formula & symmetry & case & theory & remark & result \\
\hline
La6Zn4AlIn & #139 & - & rev-vdW-DF2 & doubtful: it includes the strain energy of another functional's geometry & heat of formation -0.4 eV/atom \\
Ba2Nb2O7 & #12 & +1.5% uniaxial strain along [010] & GW (G0W0@PBEsol) & - & calculated Eg (direct) 5.767 eV \\
Al3PAs2 & I-4m2 & - & r2SCAN & - & atomic volume 22 Å3/atom \\
Fe5Pt & #65 & - & r2SCAN & - & atomic volume 13 Å3/atom \\
CdGaSbSe & #160 & -2% biaxial strain in the (0001) plane & PBEsol & doubtful: the gap is so narrow that the bands may be crossed or inverted & calculated band gap 0.1 eV \\
NaInW2O8 (sodium indium double tungstate) & #164 & - & r2SCAN & - & lowest zone-centre optic mode frequency (negative when imaginary) 43.72 1/cm; average high-frequency dielectric constant 2.988; orientationally averaged refractive index in the long-wavelength limit 1.729; signed birefringence (nε − nω) -0.050 \\
CdMg3O4 & #115 & - & PBEsol & - & single-crystal elastic constant C33 133.4 GPa; single-crystal elastic constant C44 55.09 GPa; ν (Hill average) 0.363; polycrystalline longitudinal elastic wave velocity vl 6.344 km s⁻¹; transverse sound velocity vt of the polycrystalline aggregate 2.939 km s⁻¹; elastic Debye temperature θD 420.3 K \\
CsLiHfBr4Cl2 & #5 & - & rev-vdW-DF2 & - & calculated Eg (direct) 3.529 eV \\